O_Se in free-standing puckered monolayer SnSe / r2SCAN+rVV10 (remark: one charge is never the lowest in HSE06 (negative U); such values missed their lab check) / (0/1-) charge transition level above the VBM: 1.49 eV / (0/1-) charge transition level below the CBM: -0.11 eV / position of the 0/-1 defect transition level relative to E_vac: -3.16 eV / (1-/2-) charge transition level above the VBM: 1.47 eV / (1-/2-) charge transition level below the CBM: -0.08 eV / position of the -1/-2 defect transition level relative to E_vac: -3.18 eV